Simulation summary

OH/H-terminated Si$_{0.5}$Ge$_{0.5}$(100) (OH on Si and H on Ge of each dimer, alternating sides along the row), I atom (bonded to Si of the surface) of reacted SiH2I2 (split into H2ISi (on Ge) and I (on Si)), adsorbate coverage of 0.82 per nm² by PBEsol ΔSCF on r2SCAN+rVV10 geometries (remark: its lab check passed, but had no case like this; one random arrangement of the alloy; other products may be lower) => core-level I 3d5/2 binding energy (from the vacuum level of the adsorbate-free surface, calibrated to one measured line) 624.19 eV
wurtzite ZnO(10$\bar{1}$0) face after fluorination to 11.9 F atoms per nm², I atom (bonded to 2 Zn of the surface) of reacted SiH2I2 (split into FH2ISi (with F from the slab, with no bond to the surface) and I (on Zn)), adsorbate coverage of 0.75 per nm² by PBEsol ΔSCF on r2SCAN+rVV10 geometries (remark: its lab check passed, but had no case like this; the surface is metastable, as it has a lower form; other products may be lower) => core-level I 3d5/2 binding energy (from the vacuum level of the adsorbate-free surface, calibrated to one measured line) 626.51 eV
CoSi$_2$(111) without adsorbates, its outer trilayer consisting of one Co plane between two Si planes, I atom (bonded to Ti, and to Co and Si of the surface; one of 2 alike) of intact adsorbed TiI4, adsorbate coverage of 0.91 per nm² by r2SCAN ΔSCF on r2SCAN+rVV10 geometries (remark: its lab check passed, but had no case like this; partly dissociated, with a bond stretched by over 18%; at best metastable, as a reacted form is lower) => core-level I 3d5/2 binding energy (from the Fermi level, calibrated to one measured line) 619.71 eV
Ir(111) slab with a p(2×2) array of O adatoms in threefold fcc positions (¼ monolayer), I atom (bonded to Ti) of intact adsorbed TiI4, adsorbate coverage of 0.98 per nm² by r2SCAN ΔSCF on r2SCAN+rVV10 geometries (remark: its lab check passed, but had no case like this; at best metastable, as a reacted form is lower; a bond of the surface opens) => core-level I 3d5/2 binding energy (from the Fermi level, calibrated to one measured line) 618.32 eV
Si(100)-(2×1), with one F on each dimer atom, I atom (bonded to Si of the surface) of reacted SiH2I2 (split into FH2ISi (with F from the slab, with no bond to the surface) and I (on Si)), coverage 0.85 per nm² by PBEsol ΔSCF on r2SCAN+rVV10 geometries (remark: its lab check passed, but had no case like this; other products may be lower) => core-level I 3d5/2 binding energy (from the vacuum level of the adsorbate-free surface, calibrated to one measured line) 625.70 eV